DFT results

YScTa2O8 (P2), neutral Ta vacancy (site 2 of 2), 24-atom cell | r²SCAN | calculated largest energy gap near the Fermi level: 2.547 eV | calculated HOMO-LUMO gap: 0.968 eV
rhombohedral InSe₂Y (R3̄m) | PET-OMAD-S (machine-learned potential) | Voigt–Reuss–Hill shear modulus: 22.67 GPa | Young's modulus (Voigt–Reuss–Hill average): 57.13 GPa | Hill-averaged Poisson ratio: 0.260 | polycrystalline longitudinal sound velocity: 3.561 km s⁻¹ | transverse elastic wave velocity in the polycrystal: 2.028 km s⁻¹ | Debye temperature from elastic constants: 223.1 K
cubic CoHfRuZr (F4̄3m), (1 1 0) surface plane, 4.5 Å film | GGA-PBEsol | γ_surf: 1.92 J/m²
hexagonal Ge₃OY₅ (P6₃/mcm), La atom occupying an Y lattice site (8-fold site), 1 in 20 | HSE | density of electronic states g(E) within roughly 0.4 eV on either side of the Fermi level: 0.323 states/eV per atom
cubic BiPdSe (P2₁3), neutral H interstitial, 24-atom cell, from the pure elements | HSE (remark: doubtful: it includes the strain energy of another functional's geometry) | ΔEf: 0.72 eV
Sc3ZrCo8 (R3m), neutral Co vacancy (site 2 of 4), 36-atom cell, from the pure elements | r²SCAN | ΔEf: 1.85 eV
tetragonal As₂LaZn (P4/nmm), (1 0 0) surface plane, 8.1 Å film | rev-vdW-DF2 | E_vac − EF: 3.93 eV
ScI3 (R-3) | MACE-MPA-0+D3(BJ) (machine-learned potential) | average volume per atom: 37.0 Å3/atom
monoclinic S₈SnTaW₂ (Cm), atomically thin sheet, 1 layer | rVV10 | E_vac − EF: 5.93 eV
orthorhombic N₂Ti₄Zn (Cmcm), neutral Zn vacancy, 42-atom cell | r²SCAN | mean outward NN displacement Δr around the defect: -0.090 Å | largest host-atom relaxation distance: 0.142 Å
tetragonal CTiV (I4₁md) | mBEEF | density of electronic states g(E) within roughly 0.4 eV on either side of the Fermi level: 0.664 states/eV per atom
tetragonal CoSiY (P4/nmm), (1 0 0) surface plane, 3.9 Å film | DFT-LDA (remark: doubtful: it includes the strain energy of another functional's geometry) | γ_surf: 1.94 J/m²
tetragonal Ca₂N₂Rh (I4/mmm), (0 0 1) surface plane, 18.4 Å film | HSE (remark: doubtful: it includes the strain energy of another functional's geometry) | γ_surf: 0.81 J/m²
orthorhombic AsMg₈N₂Sb₃ (Amm2) | vdW-DF3-opt2 | density of electronic states g(E) within roughly 0.4 eV on either side of the Fermi level: 0.406 states/eV per atom
tetragonal Nb₂Sn (I4/mmm), (0 0 1) surface plane, 9.1 Å film | r²SCAN+SOC | γ_surf: 3.14 J/m²
tetragonal GeK₂MgS₄ (I4̄2m), (1 0 0) surface plane, 3.8 Å film | HSE | γ_surf: 0.23 J/m²